Computed values

crystal & space group & system & theory & remark & total energy with respect to the P-43m-ordered phase [meV per atom] \\
\hline
ordered Zn0.75Hg0.25Te & Amm2, #38 & Imm2 order & Stillinger-Weber (force field) & - & 1.972 \\
GaB3P4 & Amm2, #38 & Imm2 order & GGA-PBE & doubtful: it includes the strain energy of another functional's geometry & 8.855 \\
ordered Zn0.25Cd0.75S & P-43m, #215 & P-42m order & GGA-PBE & - & 0.000 \\
ordered Al0.75In0.25N & Amm2, #38 & Imm2 order & HSE & doubtful: it includes the strain energy of another functional's geometry & 23.53 \\
ordered Al0.75In0.25P & Amm2, #38 & Ima2 order & GGA-PBE & - & 6.565 \\
ordered AlSb0.75P0.25 & P-43m, #215 & P-42m order & GGA-PBE & doubtful: it includes the strain energy of another functional's geometry & -0.014 \\
Sn3SiC4 & Amm2 & Ima2 order & GGA-PBE & - & 32.96 \\
ordered AuAl1.25Ga0.75 & P-42m, #111 & P-42m order with 42% unlike pairs & optB88-vdW & doubtful: it includes the strain energy of another functional's geometry & -7.191 \\